DFT results

NdRh3C in Pm-3m
functional: r2SCAN
resistivity at 300 K: 23.0 μΩ cm

Zr3Pd4Sb4 in I-42m
functional: r2SCAN
highest polar longitudinal frequency: 219 cm-1

BS2F3 in C2/c
functional: r2SCAN+rVV10
remark: has imaginary modes; without LO-TO splitting
highest zone-center phonon frequency: 1474 cm⁻¹

ZnAl2TeSe3 in P1
functional: r2SCAN and r2SCAN+rVV10
static dielectric constant: 8.7

V3AlC2 in P63/mmc
functional: r2SCAN
electron phonon coupling lambda: 0.27
three lowest branches share of lambda: 10 %
superconducting temperature: 0.00 K
superconducting temperature anisotropic: 0.00 K
Sommerfeld coefficient with phonon enhancement: 8.3 mJ/(K² mol of formula units)
states of both spins at Fermi level: 0.46 per eV per atom

CaMgNiH4 in P213
functional: r2SCAN
rms displacement along one axis at 298 K (Ca): 0.126 Å
rms displacement along one axis at 298 K (Mg): 0.101 Å
rms displacement along one axis at 298 K (Ni): 0.087 Å
rms displacement along one axis at 298 K (H): 0.167 Å

Bi2O(SO4)2 in P-1, hole carriers
functional: r2SCAN + spin-orbit coupling
remark: The holes are so heavy that they may hop rather than move in bands, which the calculation assumes
Seebeck coefficient at 900 K (doping 1e+18 per cm³): 806 μV/K
Seebeck coefficient at 900 K (doping 1e+19 per cm³): 608 μV/K
Seebeck coefficient at 900 K (doping 1e+20 per cm³): 410 μV/K
Seebeck coefficient at 900 K (doping 1e+21 per cm³): 212 μV/K

Gd3ScO6 in R-3, at 300 K
functional: r2SCAN
lattice thermal conductivity (a): 10 W/(m K)
lattice thermal conductivity (b): 10 W/(m K)
lattice thermal conductivity (c): 9.1 W/(m K)

ordered Ga0.75Al0.25Se in P63mc
functional: r2SCAN+rVV10 and r2SCAN
largest longitudinal e: 0.07 C/m²
largest longitudinal d: 2.2 pC/N
largest shear d: 2.0 pC/N
size of hydrostatic d: 1.5 pC/N
largest longitudinal g: 43.4 mV m/N
largest thickness coupling k2: 0.3 %

arsenopyrite-type RuSbTe
functional: r2SCAN + spin-orbit coupling
remark: The undoped crystal's own electrons and holes change the coefficient by 10 μV/K or more up to 10¹⁸ per cm³ at 600 K and up to 10¹⁹ at 900 K, and the second set's often at heavier doping and lower temperature too. Those values hang on the gap, and on giving electrons and holes the same relaxation time. r2SCAN usually makes a gap too narrow. HSE06 gives these bands a gap of 1.05 eV
undoped Seebeck coefficient (600 K): 184 μV/K
undoped Seebeck coefficient (900 K): 92 μV/K

Ba4ZrSe6 in R-3c
functional: r2SCAN+rVV10
rms displacement along one axis at 0 K (Ba): 0.041 Å
rms displacement along one axis at 0 K (Zr): 0.040 Å
rms displacement along one axis at 0 K (Se): 0.045 Å

CaMg5Bi4 in P-3m1, electrons
functional: r2SCAN + spin-orbit coupling
remark: The undoped crystal's own electrons and holes change the coefficient by 10 μV/K or more up to 10¹⁹ per cm³ at 300 K, up to 10²⁰ at 600 K and up to 10²⁰ at 900 K, and the second set's often at heavier doping and lower temperature too. Those values hang on the gap, and on giving electrons and holes the same relaxation time. r2SCAN usually makes a gap too narrow. HSE06 gives these bands no gap
Seebeck coefficient at 900 K (doping 1e+18 per cm³): -80 μV/K
Seebeck coefficient at 900 K (doping 1e+19 per cm³): -92 μV/K
Seebeck coefficient at 900 K (doping 1e+20 per cm³): -154 μV/K
Seebeck coefficient at 900 K (doping 1e+21 per cm³): -58 μV/K